Simulation summary

Compound  Case  Functional  Computed Eg^dir [eV]
In2TeSe  two-dimensional (2D) nanosheet  HSE06  1.925